Computed values

## the aqueous cleavage of the Si-C bond of Si(CH3)2(OH)-CH3 (a cluster model of a low-k organosilicate) by water, 3 further explicit waters, in pure water, dissociative path
DLPNO-CCSD(T)/CBS//B3LYP-D4 plus ωB97M-V/SMD solvation results
remark: this method missed its lab check; no saddle was found, so a constrained structure stands in for it
free energy of the second transition state (Si-O bond formation with 3 hydrogen transfers) with respect to the isolated reactants at 25 °C: 119.9 kJ/mol

## beta-Si3N4, Si_i, charge -3, C3h symmetry, atom: the defect's Si, with 3 Si and 3 N as neighbours
RPBE at r2SCAN's lattice results
largest wavenumber from the one-atom partial Hessian (rest of the lattice frozen): 440 cm^-1

## Al (#225), cleavage along a (111) plane doped with Ti at Al sites, titanium sheet concentration 3.63/nm², equivalent to 1 in every 4 primitive planar cells, neutral supercell, split at an interlayer distance of 2.30 Å
RPBE on rescaled r2SCAN geometries results
remark: the same calculation in r2SCAN missed its lab check; may be of another magnetic state
relaxed ΔW_sep per Ti atom (bulk-to-surface E_seg, negative if embrittling): 0.34 eV
relaxed (W_sep − W_sep,pure)/W_sep,pure: 12.6 %

## α-cristobalite SiO2(101) surface with 4.9 single silanol groups per nm², ordered monolayer of the silanetriol C7H10O3Si (O-H* + R-Si(OH)3 → O-Si(OH)2R* + H2O, R = benzyl)
rev-vdW-DF2 results
remark: not checked against measurements; the silanes aren't cross-linked; a small difference, which magnifies errors
incremental reaction energy per added molecule (2.45 → 4.90 nm⁻², negative if exothermic): -0.7 eV

## O vacancy near the SiO2/Si0.5Ge0.5(001) interface, Si0.5Ge0.5 coherently strained to Si, 0.9 Å into the Si0.5Ge0.5 from interface 1, total charge 0, reaction: Si-Si + H2 → Si-H + H-Si
r²SCAN results
remark: one path at one site in one model; the reactants have a lower arrangement; not checked against measurements
forward activation energy: 1.40 eV
reaction energy (negative = exothermic): -0.65 eV

## amorphous Ta2O5 with 4.7×10¹⁴ OH/cm², bis(2,4-dimethylpentadienyl)ruthenium adsorbed, 1.27 nm² supercell
r2SCAN+rVV10 results
remark: one patch of a glass that a learned potential made; the slab has a lower form
change in the cell's dipole moment on adsorption (positive if its positive end points outward): 0.29 e Å
ZPE correction to the adsorption energy: 0.06 eV
harmonic ΔS of adsorption at 250 °C and 1 bar: -199 J/(mol K)

## amorphous Ga-Zn oxide (Ga:Zn = 1:1), Zn atom (bonded to 4 O at 1.91 to 2.00 Å), defect-free, quenched sample 1
HSE06 on r2SCAN geometries results
remark: such values missed their lab check; a learned potential made the glass
zinc-67 quadrupolar coupling C_Q: 6.4 MHz

## 4H-SiC (#186), C_i, 4H polytype, charge 0, spin 1, about Cs symmetry, nucleus: Si with 4 C at 1.78 to 1.89 Å, 2.64 Å from the atom with the most spin
r2SCAN on HSE06 geometries results
remark: the isotropic part lacks core polarization
isotropic HFCC of ²⁹Si: -54.0 MHz
²⁹Si anisotropic hyperfine parameter b (with A∥ = a + 2b): -4.57 MHz

## amorphous In-Ga-Zn oxide (In:Ga:Zn = 3:1:2), In atom (bonded to 6 O; 3.97 Å from the defect) at an O vacancy holding one H (charge -1; as H on metal; the missing O was bonded to 3 In and 1 Zn; nearest metals In at 1.7 Å, In at 2.1 Å, In at 2.5 Å, In at 2.7 Å and Zn at 3.7 Å)
r²SCAN results
remark: not checked against measurements; a learned potential made the glass; it may ionize in a larger cell; metals trap two of the electrons, and in HSE06 such forms are almost never as stable as charge +1; without the cell's charged background, about 0.2 eV higher per unit of positive charge; with the core hole its sign may differ
initial-state chemical shift of the In 1s binding energy from its mean in the defect-free film: -0.20 eV
In 1s binding energy shift in the initial-state approximation, relative to the same atom without the defect: 0.03 eV

## hydrogenated amorphous Si network (H12Si108) in which 10% of the atoms are H, reaction Si-Si + HF → Si-F + H-Si of one molecule with one Si-Si bond, for the bond that gave the lowest TS in the search
PBE0-D3(BJ) on r2SCAN+rVV10 geometries results
remark: barely checked against measurements; a learned potential made the glass; probably about 0.2 eV too low, to judge by coupled cluster on molecules
E_a (from the molecule's lowest state next to the bond): 0.37 eV

## amorphous InGaO_x (In/Ga = 1/2), Ga atom (neighbours O at 1.81, 1.83, 1.89 and 1.89 Å; nearest metal Ga at 2.99 Å; 4.85 Å from the defect) at an O vacancy holding one H (charge 0; as H on metal; the missing O was bonded to 2 Ga; nearest metals Ga at 1.6 Å, Ga at 1.9 Å, Ga at 2.6 Å, In at 3.2 Å and Ga at 3.5 Å)
LAK on r2SCAN geometries results
remark: not checked against measurements; a learned potential made the glass; it may ionize in a larger cell; the isotropic part lacks core polarization; this form is never the stable one in HSE06
isotropic hyperfine coupling a_iso of gallium-69: 73.6 MHz
smallest-magnitude ⁶⁹Ga A-tensor principal value: 71.2 MHz
⁶⁹Ga hyperfine coupling A_yy (intermediate-magnitude principal value): 71.3 MHz
largest-magnitude principal value of the ⁶⁹Ga hyperfine tensor: 78.5 MHz

## gaseous Me2S⁺, doublet, cation of: dimethyl sulfide
ωB97X-D3(BJ) results
minimum bond length d_min(C–H): 1.089 angstrom
maximum bond length d_max(C–H): 1.095 angstrom
carbon–sulfur bond length: 1.770 angstrom

## oxygen vacancy near the a-Hf0.5Zr0.5O2/a-SiO2 interface, site in the amorphous Hf0.5Zr0.5O2 film, 0.3 Å off interface 1, bonds to 1 silicon and 1 zirconium
r²SCAN results
remark: one site in one model; shallow levels aren't counted; a lower structure may be missing
stable charge state at the a-Hf0.5Zr0.5O2 VBM: 2 e
stable charge state at the CBM of amorphous Hf0.5Zr0.5O2: 0.00 e

## monoclinic ZrO2 (#14), Va_O, charge -1, spin 1/2, on the O site with 4 Zr at a mean 2.21 Å, about C1 symmetry, nucleus: Zr with 7 O at 2.05 to 2.29 Å, 5.81 Å from the atom with the most spin
PBEsol on HSE06 geometries results
remark: hardly checked against measurements for such a metal; the orbital term is left out, and may be large; the isotropic part lacks core polarization
Zr-91 spin-dipolar hyperfine constant A_dip (A∥ = A_iso + 2A_dip): 0.84 MHz

## Pca21-phase ZrO2 doped with 6.25% La and 3.12% Ce (cation-site basis) and containing 1.56% compensating O vacancies (O-site basis), at zero stress, single quasirandom Zr29La2CeO63 supercell without domain walls, tensor axes: 1 long axis, 3 along P (P = 0 in fluorite)
r2SCAN+rVV10 results
remark: not checked against measurements
piezoelectric tensor component d33: -3.3 pm/V
piezoelectric tensor component d31: -1.2 pm/V
piezoelectric tensor component d32: -3.4 pm/V
piezoelectric tensor component d15: -2.7 pm/V
piezoelectric tensor component d24: 9.2 pm/V
d33,f of a substrate-clamped film along the c axis: -4.83 pm/V

## amorphous Al2O3 with 7.2×10¹⁴ OH/cm², reaction [CH3O3S]* + Mo(CO)6 → [CH3O3S]Mo(CO)5* + CO at a full inhibitor layer of methanesulfonic acid (bound by MeSO3H + OH* → CH3SO3* + H2O; 3.6 per nm²), 1.11 nm² supercell
HSE06-D3(BJ)//r2SCAN+rVV10 results
remark: not checked against measurements; one patch of a glass that a learned potential made; the slab has a lower form
transition-state energy referenced to the reactants at infinite separation: 0.89 eV
activation energy from the adsorbed state: 1.44 eV
ΔE_rxn (separated reactants → adsorbed products): 0.39 eV
overall reaction energy, separated reactants to separated products: 0.63 eV